Calculated properties

Compound  Symmetry  Case  Functional  θCW (fit to energies of magnetic configurations) [K]
rhombohedral KRuO3  R-3, #148  transition: Néel  r2SCAN fit to orders  -1283
MgCr2HfN4  P2/m  transition: Néel  r2SCAN fit to orders  -797